DFT results

[PBEsol ΔSCF on r2SCAN+rVV10 geometries] monoclinic HfO2(-111) hydroxylated to 2.3 bridged and 2.3 terminal OH groups/nm², surface O atom (bonded to Hf, and to Si of the adsorbate; accepting an H bond from O; level with the adsorbate-free surface's top heavy atom) beside the adsorbed product of the step O-H* + Si(nPr)(OMe)3 → O-Si(nPr)(OMe)2* + MeOH, surface coverage 0.76 nm⁻² (remark: its lab check passed, but had no case like this; the product may have lower forms): O 1s BE (vs. E_vac of the adsorbate-free surface, one-point calibration to experiment) = 535.21 eV, O 1s chemical shift referenced to the substrate's own O 1s line = -0.14 eV
[ωB97M-V//PBE0-D3(BJ)] gas-phase reaction Te(tBu)2 + NH3 → Te(tBu)(NH2) + isobutane (remark: not checked against measurements; the barrier from the reactants' complex may be much higher): one-step enthalpic barrier at 298 K, measured from the isolated reactants = 241.6 kJ mol⁻¹, one-step Gibbs free energy barrier at 298 K and 1 bar relative to the separated reactants = 284 kJ mol⁻¹, one-step Gibbs free energy barrier at 500 K and 1 bar relative to the separated reactants = 314 kJ mol⁻¹, one-step Gibbs free energy barrier at 700 K and 1 bar relative to the separated reactants = 344 kJ mol⁻¹
[B2GP-PLYP-D3(BJ)//ωB97X-D3(BJ)] GeH2⁺ (weakly bound adduct) + Br⁻ channel in electron-impact dipolar dissociation of gas-phase GeH2Br (remark: not checked against measurements): thermochemical reaction threshold ΔE(0 K) = 8.00 eV
[r2SCAN with semicore states] amorphous InGaZnO4 generated with a cooling rate of 270 K/ps, Zn atom (bonded to 4 O at 1.88 to 2.04 Å), non-defective cell, melt-quench realization 8 (remark: such values missed their lab check; a learned potential made the glass): ⁶⁷Zn quadrupole coupling constant (C_Q) = -16.3 MHz
[r2SCAN+rVV10] tetragonal (P42/nmc) phase of ZrO2 doped with Mg on 3.12% of cation sites, with 1.56% of the O sites vacant for charge compensation, lattice-matched to the polar phase's (111) plane under -1% biaxial strain, own minimum-energy orientation, cation disorder from a single Zr31MgO63 SQS: cell volume normalised by the number of cation sites = 33.33 Å^3, average biaxial film stress σf (compressive negative) = -1.1 GPa
[PBEsol ΔSCF on r2SCAN+rVV10 geometries] adsorbate-free W(110), C atom (in CO; bonded to O, and to 3 W of the surface) of the adsorbed product of the step Ru(dmbd)(CO)3 → Ru(dmbd)(CO)2* + CO* (dmbd = 2,3-dimethylbutadiene), surface coverage 0.88 nm⁻² (remark: not checked against measurements; the product may have lower forms): C 1s CLS with the bare-surface work function added, vs. gaseous Ru(dmbd)(CO)3 (C site bonded to O and Ru) = -3.11 eV
[RPBE//r2SCAN+rVV10] adsorbate-free Mo(110), reaction OH* → O* + H* (ligand's decomposition on a metal; following H2O → OH* + H), 1.12 nm² surface cell (remark: not checked against measurements): net energy change on reaction, ΔE = -1.04 eV, reaction energy to the product at the most stable site found = -1.10 eV
[DD-r2SCAN] zinc blende Si0.5Ge0.5 [F-43m, #216], Co_Si, atomically ordered alloy, net magnetization 2 μB/cell (q = -1), 3 μB/cell (q = -2): configuration coordinate displacement ΔQ for the -1/-2 transition = 1.88 amu^½ Å, largest single-atom relaxation between charge states -1 and -2 = 0.08 Å
[HSE06-D3(BJ)//r2SCAN+rVV10 with a CCSD(T) cluster correction] amorphous SiO2 with 4.1 OH per nm², etch step (*O)3Si(OH) + H2O(g) + NH3(g) → (*O)2Si(OH)2 + *OH + NH3(g) (H2O breaking the Si-O back bond, with NH3 as the proton's relay), at the Si that starts bonded to O at 1.59, O at 1.62, O at 1.64 and O at 1.65 Å, whose 1.62 Å bond breaks, 1.45 nm² cell (remark: not checked against measurements; one patch of a glass that a learned potential made; one site of one small amorphous model; the surface is metastable, as it has a lower form): ΔE_ads of the co-adsorbed reactant pair (negative if favorable) = -1.48 eV, relative energy of the separated products (separated reactants = 0) = 0.27 eV, energy of the adsorbed products relative to the separated reactants = -0.48 eV
[PBEsol + Kubo-Greenwood] orthorhombic Al3Ni [Pnma, #62], anti-site disordering, direction-averaged, atomic motion neglected, long-range order 0.00, ordered limit 1, random limit 0 (remark: not checked against measurements; the lattice partly rebuilt itself on relaxing; a cell changed shape, which a film might not allow): residual resistivity ρ0 = 79.0 μΩ-cm
[r2SCAN+rVV10 with PBEsol's Born charges and ε∞] SrTiO3/SrHfO3 superlattice (perovskite structure, (001) orientation), 1 and 1 cation planes in turn, stress-free, space group Pc, pseudocubic axes a ≤ b, single domain at 0 K and fixed strain (remark: this method missed its lab check; the cell is polar, so this may be a frozen ferroelectric's response; its symmetry isn't settled; omits the quantum motion that keeps real SrTiO3 non-polar): average static permittivity ⟨εs⟩ = 50.1, out-of-plane static relative permittivity = 43.2, εa(0) = 53.6, static dielectric constant along b = 53.6, static εr along c = 43.2
[r2SCAN+rVV10//rev-vdW-DF2] CH3CHCH2(ad) → CH2CHCH2(ad) + H(ad) on Co/Si-terminated CoSi(100) precovered with 15.4 × 10¹⁴ Si atoms/cm², surface cell area 1.17 nm² (remark: the same calculation in rev-vdW-DF2 missed its lab check on clean surfaces' barriers; the surface itself rearranges; the layer rearranges into a higher form than its reference, and a lower one may exist; the barrier may be too high, as the path starts above the reactants' lowest state; the slab's lower magnetic state isn't used): reverse activation energy relative to the separately adsorbed products = 1.99 eV
[scalar-relativistic Hartree-Fock] an isolated pair of neutral Ni and I atoms, lowest electronic state found, head-on collision, by centre-of-mass energy (remark: not checked against measurements): distance of closest approach at 1 eV = 2.016 Å, distance of closest approach at 3 eV = 1.878 Å, distance of closest approach at 10 eV = 1.638 Å, distance of closest approach at 30 eV = 1.388 Å, distance of closest approach at 100 eV = 1.105 Å, distance of closest approach at 300 eV = 0.874 Å
[rev-vdW-DF2] Ta(CH3)Cl4/Al3Ta(110) (Al-terminated): minimum Ta(ads)-Ta(surf) bond distance = 3.01 Å, d_min(Ta–Al), adsorbate Ta to surface Al = 3.10 Å, d_min(Cl–Al), adsorbate Cl to surface Al = 2.33 Å, intramolecular Ta–C bond length of the adsorbed species = 2.27 Å, intramolecular C–H bond length of the adsorbed species = 1.10 Å, longest Ta-Cl bond length in the adsorbate = 2.51 Å
[harmonic transition-state theory on optB88-vdW//rev-vdW-DF2] the reaction Ru(OH)* + H* → Ru* + H2O* on Ru/Si-terminated CsCl-type RuSi(110) (remark: the same calculation in rev-vdW-DF2 missed its lab check on barriers; the saddle is only one stage's, and another may be higher; DFT didn't follow the whole path): common logarithm of the rate constant of the forward reaction in s⁻¹ per site, at 200 °C and unit coverages = 1.8, common logarithm of the rate constant of the forward reaction in s⁻¹ per site, at 300 °C and unit coverages = 3.6, common logarithm of the rate constant of the forward reaction in s⁻¹ per site, at 400 °C and unit coverages = 4.9, log10(k_rev/s⁻¹) at 300 °C, per site at unit coverages = 9.1
[rev-vdW-DF2] reaction Ti(N(CH3)2)4* + H* → Ti(N(CH3)2)3* + HN(CH3)2* on Si-terminated TiSi(210) (axes b < c < a): d(Ti–N) at the transition state for the bond being cleaved = 3.82 Å, N-H bond length in the transition state (forming bond) = 1.49 Å, magnitude of the TS imaginary frequency with the slab atoms held fixed = 1152 1/cm, net Bader charge of the adsorbate at the transition state = -0.22 e, ZPE correction to Ea,fwd = -0.04 eV
[PBEsol ΔSCF on r2SCAN+rVV10 geometries] clean (0001)-oriented α-Al2O3 surface, surface Al atom (bonded to 3 O, and to O of the adsorbate; 0.3 Å above the adsorbate-free surface's top heavy atom) beside intact adsorbed acetic acid, surface coverage 0.73 nm⁻² (remark: at best metastable, as a reacted form is lower): Al 2p3/2 chemical shift referenced to the substrate's own Al 2p3/2 line = -0.03 eV
[LDA on r2SCAN+rVV10 geometries] a shorted capacitor of polar (Pca21) Hf0.5Zr0.5O2 (111) between Ru(0001) electrodes, 6 cation planes thick, ordered alloy, hcp Ru strained to fit the film, abrupt single-domain model, polarization counted from cubic fluorite, with Y in place of all the outermost cations and 1/2 O removed for each outermost cation at its top interface, polarized away from the top interface (remark: not checked against measurements): out-of-plane electric field in the film (negative when opposite to the polarization) = -3.4 MV/cm
[ωB97X-D3(BJ)] gaseous SiFClBrI⁻, doublet, anion of: bromochlorofluoroiodosilane: Hirshfeld charge of the silicon atom = 0.17 e, Hirshfeld charge of the fluorine atom = -0.24 e, Hirshfeld charge of the chlorine atom = -0.23 e, Hirshfeld charge of the bromine atom = -0.33 e, Hirshfeld charge of the iodine atom = -0.38 e, Hirshfeld spin population ρ_spin(Si) = 0.43
[r2SCAN on r2SCAN+rVV10 geometries] β-Si3N4(0001) with 6.0 Cl and 6.0 NH per nm², surface Si atom (bonded to 4 N; 3.2 Å below the surface's top heavy atom; one of 9 alike): initial-state Bader charge of Si (no core hole) = 3.10 e, Q_Bader of Si (final state, incl. core-hole charge) = 3.10 e
[HSE] V_O defect in the interface region of a-HfO2 on a-InGaZnO4, 1.0 Å into the amorphous InGaZnO4 from interface 1, total charge +1, reaction: H in the O vacancy → the vacancy + H on a nearby anion (remark: one path at one site in one model; may include a change elsewhere in the stack; not checked against measurements): barrier for the forward reaction = 0.63 eV
[GGA-PBEsol] migration of the Al self-interstitial along the Σ5 (310)[001] STGB in CsCl-type RhAl (remark: not checked against measurements): ΔEm ([001]) = 1.29 eV
[r2SCAN with HSE06 band edges] rutile SnO2 [P4_2/mnm, #136], Zr_Sn: single stable charge state of the dopant = 0.00 e
[ωB97M-V//r2SCAN+rVV10] CoCl2(10-14), reaction Co(THF)* + 2 Cl* → Co vacancy + CoCl2(THF)(g) at a top Co atom (originally bonded to 5 Cl), 1.49 nm² cell (remark: not checked against measurements): energy required for desorption of the etch product = 3.15 eV